Computed values

| Formula | Symmetry | Theory | Result |
|---|---|---|---|
| Fr2AgBiI6 | Fm-3m | HSE | calculated minimum direct band gap 2.37 eV; calculated electronic band gap E_g with SOC included 1.11 eV; calculated SOC-corrected minimum direct gap 1.74 eV |
| SrPd2Au | R-3m | r²SCAN | E_f -0.64 eV atom⁻¹ |
| orthorhombic La3CuZn2 | Cmmm | r²SCAN | Drude plasma frequency 3.71 eV; root-mean-square Fermi velocity 3.84 ×10⁵ m/s; ρ_0 × λ 16.4 ×10⁻¹⁶ Ω m²; lowest Drude plasma frequency 3.64 eV; largest principal value of ω_p 3.77 eV; product of resistivity and electron mean free path along the most favourable axis 15.6 ×10⁻¹⁶ Ω m² |
| triclinic C14H14CdO8 | P-1 | r²SCAN+rVV10 | mean Bader charge on cadmium atoms 1.42 e; mean Bader charge on hydrogen atoms 0.23 e; mean Bader charge on carbon atoms 0.37 e; mean Bader charge on oxygen atoms -1.23 e |